[rev-vdW-DF2] bare tetragonal SrTiO3(001), TiO2-ended, ordered monolayer of the phosphonic acid C18H39O3P (R-PO(OH)2 → RPO3H* + H*, R = octadecyl, H* on a surface anion), packing density 4.95 molecules/nm², 3 per supercell (remark: this kind of calculation missed its lab check; such tilts were far too large): mean tilt of the tails from the surface normal = 30.3 degrees
[rev-vdW-DF2] clean (100) facet of MgO, ordered monolayer of the thiol C10H5F17S (R-SH → RS* + H*, R = 1H,1H,2H,2H-perfluorodecyl, H* on a surface anion), packing density 3.79 molecules/nm², 2 per supercell (remark: this kind of calculation missed its lab check; such tilts were far too large; protons moved, so the layer isn't quite the equation's product): mean tilt of the tails from the surface normal = 24 degrees
[rev-vdW-DF2] pristine Ta(110), ordered monolayer of the alcohol C18H38O (R-OH → RO* + ½ H2, R = octadecyl), packing density 5.21 molecules/nm², 2 per supercell (remark: this kind of calculation missed its lab check; such tilts were far too large): mean tilt of the tails from the surface normal = 24 degrees
[rev-vdW-DF2] adsorbate-free rutile-type SnO2(110), ordered monolayer of the amine C10H6F17N (R-NH2 → RNH2*, R = 1H,1H,2H,2H-perfluorodecyl), packing density 1.86 molecules/nm², 2 per supercell (remark: this kind of calculation missed its lab check; sensitive to the slab's thickness; such tilts were far too large): mean tilt of the tails from the surface normal = 62 degrees
[rev-vdW-DF2] (0001) face of 4H-SiC fully covered with OH, one on each surface Si atom, ordered monolayer of the silanetriol C11H24O3Si (O-H* + R-Si(OH)3 → O-Si(OH)2R* + H2O, R = undec-10-enyl), packing density 4.88 molecules/nm², 2 per supercell (remark: this kind of calculation missed its lab check; on the hexagonally stacked one of this polytype's two terraces; such tilts were far too large; the silanes aren't cross-linked): mean tilt of the tails from the surface normal = 25.5 degrees
[rev-vdW-DF2] uncoated beta-Ga2O3(010), ordered monolayer of the amine C12H27N (R-NH2 → RNH2*, R = dodecyl), packing density 4.37 molecules/nm², 3 per supercell (remark: this kind of calculation missed its lab check; such tilts were far too large; includes a rearrangement of the surface): mean tilt of the tails from the surface normal = 37.7 degrees
[rev-vdW-DF2] clean (100) facet of TiN, ordered monolayer of the phosphonic acid C11H25O4P (R-PO(OH)2 → RPO3H* + ½ H2, R = 11-hydroxyundecyl), packing density 3.2 molecules/nm², 2 per supercell (remark: this kind of calculation missed its lab check; such tilts were far too large): mean tilt of the tails from the surface normal = 56.5 degrees
[rev-vdW-DF2] adsorbate-free rutile-type TiO2(110), ordered monolayer of the carboxylic acid C7H6O2 (R-COOH → RCOO* + H*, R = phenyl, H* on a surface anion), packing density 5.23 molecules/nm², 2 per supercell (remark: this kind of calculation missed its lab check; sensitive to the slab's thickness; such tilts were far too large; not every molecule is bonded to the surface; protons moved, so the layer isn't quite the equation's product): mean tilt of the tails from the surface normal = 1 degrees
[rev-vdW-DF2] bare Ru(0001), ordered monolayer of the phosphonic acid C12H27O3P (R-PO(OH)2 → RPO3H* + ½ H2, R = dodecyl), 4.54 molecules per nm², 2 per cell (remark: this kind of calculation missed its lab check; such tilts were far too large): mean tilt of the tails from the surface normal = 41 degrees
[rev-vdW-DF2] Si(111), with one OH on each top Si atom, ordered monolayer of the silanetriol C4H12O3Si (O-H* + R-Si(OH)3 → O-Si(OH)2R* + H2O, R = butyl), packing density 3.91 molecules/nm², 2 per supercell (remark: this kind of calculation missed its lab check; such tilts were far too large; the silanes aren't cross-linked): mean tilt of the tails from the surface normal = 20.5 degrees
[rev-vdW-DF2] H/Ge(100)-(2×1) (1 H on each dimer atom), ordered monolayer of the alkene C8H3F5 (Ge-H* + R-CH=CH2 → Ge-CH2CH2R*, R = pentafluorophenyl), packing density 3.13 molecules/nm², 2 per supercell (remark: this kind of calculation missed its lab check; such tilts were far too large): mean tilt of the tails from the surface normal = 33 degrees
[rev-vdW-DF2] hydroxylated α-Al2O3(0001), with 15.3 bridging OH per nm², ordered monolayer of the aminosilane C15H35NOSi (O-H* + R-SiMe2(NMe2) → O-SiMe2R* + HNMe2, R = 11-hydroxyundecyl), 2.04 molecules per nm², 2 per cell (remark: this kind of calculation missed its lab check; such tilts were far too large): mean tilt of the tails from the surface normal = 66.5 degrees
[rev-vdW-DF2] pristine Cu(111), ordered monolayer of the carboxylic acid C8H8O2 (R-COOH → RCOO* + ½ H2, R = benzyl), packing density 4.55 molecules/nm², 2 per supercell (remark: this kind of calculation missed its lab check; such tilts were far too large): mean tilt of the tails from the surface normal = 44 degrees
[rev-vdW-DF2] clean (10-10) facet of AlN, ordered monolayer of the phosphonic acid C4H11O3P (R-PO(OH)2 → RPO3H* + H*, R = butyl, H* on a surface anion), packing density 2.59 molecules/nm², 2 per supercell (remark: this kind of calculation missed its lab check; such tilts were far too large; protons moved, so the layer isn't quite the equation's product): mean tilt of the tails from the surface normal = 86.5 degrees
[rev-vdW-DF2] clean (001) surface of monoclinic ZrO2, ordered monolayer of the sulfonic acid C10H5F17O3S (R-SO3H → RSO3* + H*, R = 1H,1H,2H,2H-perfluorodecyl, H* on a surface anion), packing density 2.48 molecules/nm², 2 per supercell (remark: this kind of calculation missed its lab check; such tilts were far too large; includes a rearrangement of the surface): mean tilt of the tails from the surface normal = 49 degrees